ωB97M-V/SMD//B3LYP-D4 with no outer waters run on aqueous [La(C6H4O2)2(H2O)5]⁻, distorted capped square antiprismatic, singlet, ligand bound by 4 phenolic O; ligand, in any protonation state: catecholate finished: IAO partial charge of La = 1.59 e, mean intrinsic atomic orbital charge per catecholate ligand = -1.40 e, average IAO charge per water ligand = 0.04 e, partial charge on the most positive H atom from intrinsic atomic orbital analysis = 0.417 e